diamond-cubic Ge in Fd-3m, (001) surface, 8.5 Å film, hydrogen-capped; PBE+D3(BJ); CBM depth below vacuum 3.59 eV